Q: What does r2SCAN+rVV10 give for K3Pm2TmSe6 [C2/m] (remark: 4f levels left out)?
A: The calculated direct gap Eg^dir is 2.64 eV.

Q: What does HSE06 hybrid DFT give for RbMgCo2Br8 [P-1]?
A: The calculated direct gap Eg^dir is 0.42 eV.

Q: What does HSE06 hybrid DFT give for Ni2GaS3 [Cc]?
A: The calculated direct gap Eg^dir is 1.40 eV.

Task: estimate the HSE06 hybrid DFT result for KCoTaSe3 [P2_1/m].
Answer: calculated direct gap Eg^dir 1.13 eV

Task: estimate the r2SCAN meta-GGA result for cubic sodium magnesium fluoride.
Answer: calculated direct gap Eg^dir 7.52 eV

Q: What does HSE06 hybrid DFT give for La3In5O12 [Ia-3d]?
A: The calculated direct gap Eg^dir is 3.67 eV and the calculated band gap with SOC is 3.65 eV.

Task: estimate the HSE06 hybrid DFT result for ordered Rb0.5Li0.5PbBr3 [R3].
Answer: calculated direct gap Eg^dir 3.62 eV, calculated band gap with SOC 2.47 eV and calculated min. direct gap (incl. SOC) 2.52 eV

Q: What does GW (G0W0 from r2SCAN) give for RbNdTe2 [R-3m] (remark: 4f levels left out)?
A: The calculated direct gap Eg^dir is 3.35 eV, the quasiparticle weight at the valence band maximum is 0.78, the renormalisation factor Z at the conduction-band minimum is 0.79, the calculated band gap with SOC is 2.32 eV and the calculated min. direct gap (incl. SOC) is 3.14 eV.